Crystal & Space group & Theory & Result \\
\hline
TaRuRhGe & I$\bar{4}$m2, #119 & r2SCAN meta-GGA & nearest-neighbour bond length d(Ru–Ge) 2.71 Å; nearest-neighbour bond length d(Ta–Rh) 2.71 Å; nearest-neighbour bond length d(Ta–Ru) 2.71 Å \\
Ca$_3$NiCu$_8$ & R$\bar{3}$m, #166 & r2SCAN meta-GGA & NN Cu–Cu separation 2.48 Å; nearest-neighbour bond length d(Ni–Cu) 2.57 Å; nearest-neighbour bond length d(Ca–Cu) 2.95 Å \\
Cs$_2$WCl$_2$F$_4$ & C2/m, #12 & r2SCAN+U+rVV10 & Cl-site V$_{zz}$ 12.4 ×10²¹ V/m²; EFG asymmetry (Cl) 0.07; Cl quadrupolar coupling magnitude 24.6 MHz; highest Cl NQR frequency 12.3 MHz; F-site V$_{zz}$ 7.78 ×10²¹ V/m²; EFG asymmetry (F) 0.69 \\
K3CeY2Se6 & C2/m & r2SCAN+rVV10 & bulk/shear modulus ratio 1.57; longitudinal acoustic velocity 4.17 km/s; transverse elastic wave velocity v$_t$ 2.45 km/s; Debye sound velocity v$_D$ 2.71 km/s; θ$_{Debye}$ 262 K; lower limit of lattice thermal conductivity 0.53 W/(m·K) \\
Cu$_3$Ge & Pm$\bar{3}$m, #221 & r2SCAN meta-GGA & ε″ (interband, 0.5 eV) 23; ε″ (interband, 0.75 eV) 18; ε″ (interband, 1 eV) 35; ε″ (interband, 1.25 eV) 31; ε″ (interband, 1.5 eV) 14; ε″ (interband, 2 eV) 3.7 \\
ordered LaPd$_2$Ga$_{1.5}$Al$_{0.5}$ & P$\bar{4}$m2, #115 & r2SCAN meta-GGA & nearest-neighbour bond length d(Pd–Ga) 2.51 Å; nearest-neighbour bond length d(Pd–Al) 2.56 Å; nearest-neighbour bond length d(La–Pd) 3.34 Å \\
CaY$_2$PtO$_6$ & P2$_1$/c, #14 & r2SCAN shifted to the HSE06 gap & long-wavelength limit of the optical refractive index n$_∞$ 2.10; ε$_∞$ 4.40; refractive index at 589 nm 2.15; double refraction at long wavelengths 0.051; birefringence at a wavelength of 589 nm 0.053; Abbe number (ν$_d$) 31 \\
YZr2Al6 & P6/mmm & r2SCAN meta-GGA & Y-site V$_{zz}$ -7.06 ×10²¹ V/m²; EFG asymmetry (Y) 0.00; Zr-site V$_{zz}$ -7.76 ×10²¹ V/m²; EFG asymmetry (Zr) 0.00; Zr quadrupolar coupling magnitude 33.0 MHz; highest Zr NQR frequency 9.90 MHz \\
Li$_3$TlTh$_2$Te$_6$ & C2/m, #12 & r2SCAN+rVV10 & heat of formation -1.15 eV atom⁻¹ \\
Ra(OH)Cl & Pnma & r2SCAN shifted to the HSE06 gap & long-wavelength limit of the optical refractive index n$_∞$ 1.76; ε$_∞$ 3.10; refractive index at 589 nm 1.78; double refraction at long wavelengths 0.006; birefringence at a wavelength of 589 nm 0.006; Abbe number (ν$_d$) 52 \\
ordered Cs$_{0.5}$Rb$_{0.5}$AuHg & P$\bar{3}$m1, #164 & r2SCAN meta-GGA & atomic volume 34.0 Å³/atom \\
BaGd$_2$Mn$_2$O$_7$ & P4$_2$/mnm, #136 & r2SCAN+U & mean net atomic charge of Ba from Bader analysis 1.56 e; mean net atomic charge of Gd from Bader analysis 2.13 e; mean net atomic charge of Mn from Bader analysis 1.77 e; mean net atomic charge of O from Bader analysis -1.34 e \\